Computed values

Calculations on an O atom (neighbours Zn at 1.98 Å (which has 4 O), In at 2.08 Å (5 O), In at 2.13 Å (4 O), Ga at 2.32 Å (4 O); 2.23 Å from the defect) at an O vacancy (charge 0; the missing O was bonded to 1 In, 2 Ga and 1 Zn; nearest metals Ga at 1.5 Å, Ga at 1.7 Å, Zn at 2.2 Å, In at 2.4 Å and Ga at 3.5 Å) in amorphous-phase InGaZnO4 with HSE06 on r²SCAN geometries (remark: such values missed their lab check; a learned potential made the glass) yield a quadrupole coupling C_Q of ¹⁷O of 4.39 MHz and a field-gradient asymmetry η of 0.39.